| crystal | system | theory | remark | result |
|---|---|---|---|---|
| indium zinc oxide (amorphous, 2 In per 1 Zn) | O atom (neighbours Zn at 2.12 Å (which has 4 O), In at 2.12 Å (6 O), In at 2.19 Å (6 O), In at 2.30 Å (6 O)), defect-free, quenched sample 6 | HSE06 ΔSCF on r2SCAN geometries | not checked against measurements; a learned potential made the glass | O 1s core-level shift (CLS) from the mean O binding energy in the pristine film -0.26 eV |
| SiCl2OH adsorbed on O-precovered (11.8 nm⁻²) Si-terminated Mo3Si(110) | 1.35 nm² cell | optB88-vdW//rev-vdW-DF2 | the same calculation in rev-vdW-DF2 missed its lab check on clean surfaces; the surface itself rearranges; the layer rearranges into a lower form than its reference | formation energy ΔE_f with respect to gaseous H2O, SiH4, HCl and H2 -3.10 eV; ΔE_ads relative to the clean surface (positive = weaker adsorption) 0.74 eV |
| the reaction HCHO* → HCO* + H* on Ir(111) precovered with 7.8 Cl per nm² | 1.03 nm² cell | harmonic transition-state theory on r2SCAN+rVV10//rev-vdW-DF2 | the same calculation in rev-vdW-DF2 missed its lab check on clean surfaces' barriers; the layer rearranges into a higher form than its reference, and a lower one may exist; the search may have missed a lower arrangement of the layer; any barrier to entering the layer is left out | log10(s_r) at 300 °C, with s_r the reactive sticking coefficient without blocking by the layer -2.8 |
| (001)-oriented polar orthorhombic Hf0.5Zr0.5O2 (space group Pca2_1) between short-circuited titanium-terminated TiN(111) electrodes | 8 cation planes thick, ordered alloy, rock-salt TiN strained to fit the film, abrupt single-domain model, polarization counted from cubic fluorite, with 1 O removed for each outermost cation at its top interface, at the top electrode | RPBE on r2SCAN+rVV10 geometries | the same calculation in r2SCAN+rVV10 missed its lab check; a band edge is near the Fermi level in r2SCAN+rVV10, so carriers may spill into the film; electrons in the film probably pin an interface's barrier; includes any change in the interface's bonding | change in the interfacial barrier E_C − E_F on ferroelectric switching (P away from minus toward the electrode) 0.90 eV |
| Si2H6(ads) → 2 SiH3(ads) on Mo(110) with 3.6 preadsorbed Br atoms per nm² | 1.12 nm² cell | harmonic transition-state theory on r2SCAN+rVV10//rev-vdW-DF2 | the same calculation in rev-vdW-DF2 missed its lab check on clean surfaces' barriers; an adsorbate has partly split; it may split as it lands; the barrier may be far too high, as the path may not begin at the reactant's lowest pose; only an estimate, as no saddle converged | log10 of the forward rate constant in s⁻¹ at 200 °C 7.7; log10 of the forward rate constant in s⁻¹ at 300 °C 8.6; log10 of the forward rate constant in s⁻¹ at 400 °C 9.2 |
| gaseous GeMe2(OH)2 | name: dihydroxydimethylgermane | G0W0@ωB97X-D3(BJ)//ωB97X-D3(BJ) | - | vertical ionization energy from occupied level 1 (counted from the HOMO, degenerate levels as one) 10.8 eV; vertical ionization energy from occupied level 2 (counted from the HOMO, degenerate levels as one) 11.4 eV; vertical ionization energy from occupied level 3 (counted from the HOMO, degenerate levels as one) 12.8 eV; vertical ionization energy from occupied level 4 (counted from the HOMO, degenerate levels as one) 14.2 eV; vertical ionization energy from occupied level 5 (counted from the HOMO, degenerate levels as one) 14.3 eV; vertical ionization energy from occupied level 6 (counted from the HOMO, degenerate levels as one) 14.6 eV |
| Nb/Ag(100), single adatom at a close-packed step | - | DFT (PBEsol) | the same calculation in r2SCAN+rVV10 missed its lab check on metal adatoms; the adatom is metastable, as it's lower once it enters or rearranges the surface | adatom binding energy at the foot of the step, relative to the free atom (negative if bound) -4.101 eV |
| bare Co(0001) surface | surface Co atom (bonded to 9 Co, and to 2 F of the adsorbate; 0.1 Å above the adsorbate-free surface's top heavy atom) beside the adsorbed product of the step WF5* → WF4* + F* (earlier: WF6 dissociates at its bond to F), coverage 1.19 per nm² | r2SCAN ΔSCF on r2SCAN+rVV10 geometries | its lab check passed, but had no case like this; its calibration, in a metal, may not carry over; the product may have lower forms; about the mean of a spin-split line | Co 2p3/2 binding energy (referenced to the Fermi level, calibrated to one measured line) 778.42 eV |
| a-In–Ga–Zn–O with cation ratio In:Ga:Zn = 1:3:2 | O atom (bonded to 1 In and 3 Ga; 3.11 Å from the defect) at interstitial H (charge -1; as H on metal; nearest metals Ga at 1.6 Å, Zn at 1.8 Å, Ga at 3.1 Å, In at 3.2 Å and Ga at 3.3 Å) | DFT (r2SCAN) | not checked against measurements; a learned potential made the glass; usually not the lowest form at this charge; without the cell's charged background, about 0.2 eV higher per unit of positive charge; with the core hole its sign may differ | O 1s XPS binding energy shift (initial-state approximation) referenced to the mean of all O sites in the defect-free film 0.20 eV; initial-state contribution to the O 1s binding energy shift, referenced to the same atom with no defect present 0.16 eV |
| amorphous BN with sp² bonding | reaction B-N + HBr → B-Br + H-N of one molecule with one B-N bond, at one 1.48 Å bond picked as typical, with the attacked B bonded to 3 N, and the leaving N to 3 B at angles of 105° and 108° to the bond | PBE0-D3(BJ) on r2SCAN+rVV10 geometries | the same calculation in r2SCAN+rVV10 missed its lab check on reaction energies; the glass is a bond-switching model | E(product) − E(empty glass) − E(free molecule) 2.26 eV |
| palladium at the coincidence-lattice interface between Cu(111) and the Al-terminated (0001) face of wurtzite-structure AlN | substituting on the most compressed Cu site, one solute atom per 0.72 nm², matched at 13:9 surface cells, rotated by 13.9°, AlN strained by -2.2% and -2.2% | DFT (r2SCAN) | not checked against measurements; an idealized interface, with no sites tried inside the AlN | energy of the segregated solute minus that of the solute on a substitutional site in bulk Cu -0.01 eV |
| wurtzite AlN with B on 8.33% of the cation sites and Gd on 8.33% of the cation sites | stress-free, one quasi-random Al40B4Gd4N48 cell, uniform polarization reversal through the layered hexagonal structure | DFT (r2SCAN) | - | P_s = ΔP/2 along the c axis 130.7 μC/cm² |